According to DFT-PBE, the (11-20) facet of Ga2AlAs3 (P3m1) (t_film = 4.1 Å) has an ionisation energy of 5.37 eV. According to PBE+D4, a (110)-oriented film of indium(III) phosphide (InP) (thickness ≈ 8 Å, As substituted for the outermost P) has an ionisation energy of 4.91 eV. According to DFT-PBE, the (10-10) facet of ordered Si0.5Ge0.5 (R-3m) (5.7 Å thick hydrogen-passivated film) has an ionisation energy of 4.94 eV. According to HSEsol, the (11-20) facet of ordered HgS0.5Se0.5 (P3m1) (t_film = 6.4 Å) has an ionisation energy of 6.25 eV. According to PBE+D3(BJ), the (110) facet of calcium hydride fluoride (CaHF) (F-43m) (t_film = 11.5 Å) has an ionisation energy of 4.98 eV. At the DFT-PBE level, the (010) surface of HfSnO4 (Pnc2) (4.9 Å film) shows an ionisation energy of 7.62 eV. According to DFT-PBEsol, the (010) facet of thenardite (anhydrous sodium sulfate) (Fddd) (t_film = 9.8 Å) has an ionisation energy of 6.60 eV. At the revTPSS level, the (100) facet of CsAuBr3 perovskite (I4/mmm) (t_film = 7.9 Å) shows an ionisation energy of 6.47 eV. According to r²SCAN+D4, the (110) facet of B2 potassium chloride (Pm-3m) (t_film = 15.9 Å) has an ionisation energy of 5.85 eV. As measured, KCl (Fm-3m) has an ionisation energy of 8.72 eV (photoelectric threshold). At the vdW-DF-C09 level, the (11-20) surface of Ga3Al2As5 (R3m) (8.1 Å film) shows an ionisation energy of 5.11 eV. At the DFT-r2SCAN level, the (001) facet of ordered Sn0.25Ge0.75 (C2/m) (7.2 Å thick hydrogen-passivated film) shows an ionisation energy of 5.04 eV. At the DFT-PBEsol level, a sheet of Ga3Se2S shows an ionisation energy of 5.98 eV. According to HSE06@PBE, the (100) facet of β-NaFeO2-type zinc germanium nitride (t_film = 8.2 Å) has an ionisation energy of 6.44 eV. At the DFT-PBE level, the (11-20) facet of AlInO3 (R3c) (t_film = 10.4 Å) shows an ionisation energy of 6.59 eV. At the DFT (LDA) level, the (101) facet of RbInTe2 (I4/mcm) (t_film = 11.3 Å) shows an ionisation energy of 4.89 eV. At the DFT-HSE06 level, a sheet of BiSbSeTe2 shows an ionisation energy of 5.50 eV. According to DFT-HSE06, a two-dimensional (2D) nanosheet of ordered SnSe0.75S1.25 (Cm) (2 layers thick) (remark: doubtful) has an ionisation energy of 6.82 eV. According to DFT (LDA), the (100) surface of SnGeO4 (Pmn21) (9.3 Å film) has an ionisation energy of 6.89 eV. According to PBE+D3(BJ), the (11-20) facet of Ga2CS (R3m) (t_film = 7.0 Å) has an ionisation energy of 5.24 eV. At the DFT (LDA) level, the (100) facet of GeTiO4 (Cmmm) (t_film = 9.6 Å) shows an ionisation energy of 7.78 eV. According to DFT-r2SCAN, the (110) surface of AgPAsI (Pmm2) (11.0 Å film) (remark: doubtful: the cells may differ in a second way, such as a distortion that only some of them made, so their differences needn't come from the stated change) has an ionisation energy of 4.92 eV. At the r²SCAN+rVV10 level, the (100) facet of chalcostibite copper antimony disulfide (t_film = 12.0 Å) shows an ionisation energy of 5.14 eV. In the lab, CuSbS2 (Pnma) shows an ionisation energy of 4.98 eV (thermally treated, after in vacuo surface cleaning, residual Na and oxide, XPS). According to DFT (LDA), the (11-20) facet of GaAl4As3Sb2 (R3m) (t_film = 8.3 Å) has an ionisation energy of 5.10 eV. According to DFT-PBE, the (110) surface of ZrGeTe4 (Cmc21) (11.6 Å film) has an ionisation energy of 4.71 eV.